According to HSE12s, a (10$\bar{1}$0)-oriented surface of Ca$_{2}$RhAl$_{3}$ (#194) (t$_{film}$ = 9.6 Å) has a workfunction of 2.93 eV. At the hybrid DFT (HSE06) level, a neutral Al-on-Cr antisite in ZrCr2Al4 (I4/mmm) (28-atom cell) shows a density of states within about 0.4 eV of the Fermi energy of 0.451 states/eV per atom. At the hybrid DFT (HSE06) level, a (101)-oriented surface of stishovite (silicon dioxide) (t$_{film}$ = 9.0 Å) shows an electron affinity (EA) of 2.04 eV. Experimentally, SiO2 (amorphous) has an electron affinity of 0.9 eV (298 K). According to DFT-PBEsol, substitutional Cd on the Al site (Cd$_\text{Al}$) (next to 6 Al and 6 V) in V$_{2}$Al$_{3}$ (#83) (1 of 18 replaced) has a density of states within about 0.4 eV of the Fermi energy of 0.713 states/eV per atom. At the DFT-PBEsol level, substitutional F on the O site (F$_\text{O}$) in a sheet of H$_{2}$P$_{2}$ZrO$_{6}$ (1 of 18 replaced) shows an energy of substitution of 2.54 eV. According to PET-OMAD-S (machine-learned potential), Lu$_{3}$In$_{3}$Te$_{5}$Se (#8) has a transverse wave speed c$_{T}$ in a polycrystalline solid of 1.438 km/s and a Debye temperature Θ$_{D}$ from the average sound velocity of 153.5 K. At the DFT (LDA) level, substitutional Ge on the Ga site (Ge$_\text{Ga}$) (next to 3 As and 1 P) in ordered GaP$_{0.125}$As$_{0.875}$ (#121) (1 of 16 replaced) (remark: doubtful: it includes the strain energy of another functional's geometry) shows an energy of substitution of 1.25 eV. At the PBEsol+DMFT level, Cl substituting for N (site 1 of 5) in TaW3MoN5 (P3m1) (1 in 20) shows a largest local d moment surviving at long times in the paramagnet of 0.103 μ_B and a largest equal-time local magnetic moment of any d shell of 1.717 μ_B.